Calculated properties

DFT (r2SCAN) run on filled beta-Mn-type CMo3Re2 finished: spin polarisation of the current, negative for the minority spin = 0.0 %, lowest plasma frequency of any direction = 2.23 eV, highest plasma frequency of any direction = 2.23 eV, resistivity times mean free path = 19.7 10⁻¹⁶ Ω m², resistivity times mean free path, along the best axis = 19.7 10⁻¹⁶ Ω m², resistivity times mean free path, along the worst axis = 19.7 10⁻¹⁶ Ω m²
r2SCAN+rVV10 run on Br2C2Ir2La3 in Immm, No. 71 finished: spin polarisation of the current, negative for the minority spin = 0.0 %, root-mean-square Fermi velocity = 6.32 10⁵ m/s, lowest plasma frequency of any direction = 0.59 eV, resistivity times mean free path = 20.3 10⁻¹⁶ Ω m², resistivity times mean free path, along the best axis = 8.9 10⁻¹⁶ Ω m², resistivity times mean free path, along the worst axis = 442.6 10⁻¹⁶ Ω m²
r2SCAN+rVV10 run on Mo3Si3V2 in Fmm2, No. 42 finished: spin polarisation of the current, negative for the minority spin = 0.0 %, Fermi velocity = 2.19 10⁵ m/s, lowest plasma frequency of any direction = 2.35 eV, resistivity times mean free path = 19.5 10⁻¹⁶ Ω m², resistivity times mean free path, along the best axis = 18.0 10⁻¹⁶ Ω m², resistivity times mean free path, along the worst axis = 21.5 10⁻¹⁶ Ω m²
r2SCAN+rVV10 run on Ca7TlIn2N2 in Cmmm finished: spin polarisation of the current, negative for the minority spin = 0.0 %, root-mean-square Fermi velocity = 4.67 10⁵ m/s, lowest plasma frequency of any direction = 2.23 eV, resistivity times mean free path = 22.9 10⁻¹⁶ Ω m², resistivity times mean free path, along the best axis = 14.3 10⁻¹⁶ Ω m², resistivity times mean free path, along the worst axis = 45.8 10⁻¹⁶ Ω m²
DFT (PBE) run on Ti6Ru5Cu3 in P4/mmm finished: spin polarisation of the current, negative for the minority spin = 0.0 %, ratio of the middle to the lowest plasma frequency = 1.4
r2SCAN+rVV10 run on Pb7Se2Ta in P3m1, No. 156 finished: spin polarisation of the current, negative for the minority spin = 0.0 %, root-mean-square Fermi velocity = 8.24 10⁵ m/s, lowest plasma frequency of any direction = 3.82 eV, resistivity times mean free path = 14.1 10⁻¹⁶ Ω m², resistivity times mean free path, along the best axis = 11.0 10⁻¹⁶ Ω m², resistivity times mean free path, along the worst axis = 32.7 10⁻¹⁶ Ω m²
DFT (r2SCAN) run on NdNi2As2 in P4/nmm finished: spin polarisation of the current, negative for the minority spin = 0.0 %
DFT (r2SCAN) run on KSe2Zr in P63/mmc, No. 194 finished: spin polarisation of the current, negative for the minority spin = 0.0 %, lowest plasma frequency of any direction = 1.13 eV, highest plasma frequency of any direction = 4.12 eV, resistivity times mean free path = 21.4 10⁻¹⁶ Ω m², resistivity times mean free path, along the best axis = 14.8 10⁻¹⁶ Ω m², resistivity times mean free path, along the worst axis = 193.5 10⁻¹⁶ Ω m²
DFT (r2SCAN) run on BiWO3 in Pm-3m finished: spin polarisation of the current, negative for the minority spin = 0.0 %, lowest plasma frequency of any direction = 4.76 eV, highest plasma frequency of any direction = 4.76 eV, resistivity times mean free path = 10.2 10⁻¹⁶ Ω m², resistivity times mean free path, along the best axis = 10.2 10⁻¹⁶ Ω m², resistivity times mean free path, along the worst axis = 10.2 10⁻¹⁶ Ω m²
DFT (PBEsol) run on Hf2Pb in I4/mmm finished: spin polarisation of the current, negative for the minority spin = 0.0 %, difference between the highest and the lowest plasma frequency = 1.80 eV
DFT (r2SCAN) run on B4CoMo2 in Immm, No. 71 finished: spin polarisation of the current, negative for the minority spin = 0.0 %, lowest plasma frequency of any direction = 2.36 eV, highest plasma frequency of any direction = 3.49 eV, mean product of resistivity and mean free path = 19.5 10⁻¹⁶ Ω m², resistivity times mean free path, along the best axis = 15.6 10⁻¹⁶ Ω m², resistivity times mean free path, along the worst axis = 27.5 10⁻¹⁶ Ω m²
DFT (r2SCAN) run on CCuNb2 in P63/mmc, No. 194 finished: spin polarisation of the current, negative for the minority spin = 0.0 %, lowest plasma frequency of any direction = 3.85 eV, highest plasma frequency of any direction = 5.11 eV, resistivity times mean free path = 11.1 10⁻¹⁶ Ω m², resistivity times mean free path, along the best axis = 8.9 10⁻¹⁶ Ω m², resistivity times mean free path, along the worst axis = 12.6 10⁻¹⁶ Ω m²
r2SCAN+rVV10 run on D022 Al3Hf in I4/mmm, No. 139 finished: spin polarisation of the current, negative for the minority spin = 0.0 %, root-mean-square Fermi velocity = 7.57 10⁵ m/s, lowest plasma frequency of any direction = 4.77 eV, resistivity times mean free path = 15.1 10⁻¹⁶ Ω m², resistivity times mean free path, along the best axis = 14.8 10⁻¹⁶ Ω m², resistivity times mean free path, along the worst axis = 15.9 10⁻¹⁶ Ω m²
DFT (r2SCAN) run on La6PtRu in P21/m, No. 11 finished: spin polarisation of the current, negative for the minority spin = 9 %, lowest plasma frequency of any direction = 1.79 eV, highest plasma frequency of any direction = 1.96 eV, resistivity times mean free path = 31.4 10⁻¹⁶ Ω m², resistivity times mean free path, along the best axis = 29.1 10⁻¹⁶ Ω m², resistivity times mean free path, along the worst axis = 34.3 10⁻¹⁶ Ω m²
DFT (r2SCAN) run on AsSc2Zr in I-4, No. 82 finished: spin polarisation of the current, negative for the minority spin = -15 %, lowest plasma frequency of any direction = 1.11 eV, highest plasma frequency of any direction = 2.11 eV, resistivity times mean free path = 34.0 10⁻¹⁶ Ω m², resistivity times mean free path, along the best axis = 18.9 10⁻¹⁶ Ω m², resistivity times mean free path, along the worst axis = 56.9 10⁻¹⁶ Ω m²
DFT (r2SCAN) run on ScAuSi in P-6m2 finished: spin polarisation of the current, negative for the minority spin = 0.0 %, lowest plasma frequency of any direction = 1.19 eV, highest plasma frequency of any direction = 1.60 eV, resistivity times mean free path = 111.5 10⁻¹⁶ Ω m², resistivity times mean free path, along the best axis = 107.5 10⁻¹⁶ Ω m², resistivity times mean free path, along the worst axis = 120.6 10⁻¹⁶ Ω m²